Task: estimate the PBEsol+D3(BJ) result for the cubic Rb3Bi(110) surface (slab thickness = 15.8 Å) (remark: doubtful).
Answer: work function Φ 2.56 eV

Q: What does DFT (r2SCAN) give for the CoPdSi(100) surface [P4/nmm] (slab thickness = 10.5 Å)?
A: The mean nearest-neighbour distance is 2.294 angstrom, the height difference between the highest and lowest nuclei in the film is 9.049 angstrom and the shortest interatomic distance d_min is 2.215 angstrom.

Task: estimate the DFT (r2SCAN) result for the FePt3Ni4(010) surface [Immm] (slab thickness = 7.5 Å).
Answer: N(E) within ~0.2 eV of EF 0.912 states/eV per atom, degree of spin polarisation around EF -66.54 % and maximum spin magnetic moment on a single atom 3.512 μ_B

Q: What does DFT-PBEsol give for Ti4MoWP4 [P4/m]?
A: The bulk modulus B0 is 195 GPa.

Q: What does HISS give for the In3AsSSe2(100) surface [Pmn2_1] (slab thickness = 10.3 Å)?
A: The calculated minimum direct band gap is 2.176 eV.

Task: estimate the DFT-PBEsol result for a neutral Pu vacancy in PuPt2 [Fd-3m] (supercell of 24 atoms, under platinum-rich conditions).
Answer: formation energy 0.24 eV

Q: What does r²SCAN+rVV10 give for a neutral W vacancy (site 2 of 2) in NbW2S3Se3 [P3m1] (36-atom cell, μi = μi(pure element))?
A: The formation energy is 5.30 eV.

Task: estimate the PBEsol+D3(BJ) result for Cs4AsP5 [Cm].
Answer: average electron effective mass 0.49 m_e

Q: What does DFT-PBEsol give for a Ba-for-Cs substitution in Cs2TaBr2I4 [C2/m] (1 out of 8)?
A: The N(E) within ~0.4 eV of EF is 0.734 states/eV per atom.

Task: estimate the SevenNet-0 (machine-learned potential) result for the ScRuNiZn(110) surface [F-43m] (slab thickness = 8.6 Å).
Answer: surface energy per unit area 1.37 J m⁻²

Task: estimate the DFT (r2SCAN) result for the Sc2SiSe(001) surface [Cmcm] (slab thickness = 3.7 Å).
Answer: N(E) within ~0.2 eV of EF 1.103 states/eV per atom

Q: What does hybrid DFT (HSE06) give for a neutral Ti vacancy in TiMnTe4 [P-3m1] (24-atom cell, μi = μi(pure element)) (remark: doubtful: it includes the strain energy of another functional's geometry)?
A: The formation energy is 4.04 eV.